{"formula": "antimony pentoxide (Sb2O5)", "sg": "C2/c, #15", "xc": "r2SCAN", "ρ [g cm⁻³]": 6.65, "decomposition energy (negative if stable) [meV per atom]": -127, "atomization energy per atom [eV/atom]": 4.17, "experiment": "density 6.7 g/cm³, cohesive energy 4.2 eV per atom"}
{"formula": "Ba8Nb7O24", "sg": "P3m1, #156", "xc": "r2SCAN", "E_form [eV/atom]": -3.14}